First-principles data

Within DFT (r2SCAN), ZnCd₃O₄ (P4̄3m, no. 215) (uniaxially strained by +0.75% along [001]) is found to have a ρ of 6.369 g/cm3, an avg. NN distance r_NN of 2.067 Å, a shortest Cd–neighbor distance in the first coordination shell of 2.204 Å, a longest Cd bond length in the first coordination shell of 2.204 Å and a strain averaged over the two transverse directions of -0.355 %.

Within rigid-ion Morse (force field), SrAl₂ZrO₆ (P4/mmm, no. 123) is found to have a polycrystalline shear modulus in the Voigt-Reuss-Hill approximation of 86.71 GPa, a polycrystalline Young's modulus (Hill) of 228.2 GPa, a single-crystal elastic constant C11 of 263.5 GPa, a single-crystal elastic constant C12 of 212.3 GPa, a single-crystal elastic constant C13 of 142.0 GPa and a single-crystal elastic constant C33 of 336.2 GPa.

Within PET-OMat-S (machine-learned potential), GeSi2 (P3m1) (remark: without LO-TO splitting) is found to have a highest optical phonon frequency at Γ of 477 cm⁻¹.

Within DFT (PBEsol), TiCo6Ge3Si3 (P-6m2) is found to have a formation enthalpy of -0.5 eV per atom.

Within DFT (r2SCAN), BaSr₂Hf₃O₉ (P3̄m1, no. 164) is found to have a calculated VBM–CBM gap of 4.3 eV.

Within hybrid DFT (HSE06), CaPbTi2O6 (P4mm) (+1.5% uniaxial strain along [110]) is found to have a calculated minimum direct band gap of 3.937 eV.

BaSrHf2O6 (P4/mmm) (+2% biaxial strain in the (001) plane, other dimensions held) was studied in DFT (PBE), where its electron effective mass equals 0.50 m0.

LaCuZr2O6 (P4/mmm) was studied in CHGNet 0.3.0 (machine-learned potential), where its single-crystal elastic constant C11 equals 269.2 GPa, its single-crystal elastic constant C12 equals 68.25 GPa, its single-crystal elastic constant C13 equals 96.75 GPa, its single-crystal elastic constant C33 equals 288.1 GPa and its single-crystal elastic constant C44 equals -4.97 GPa.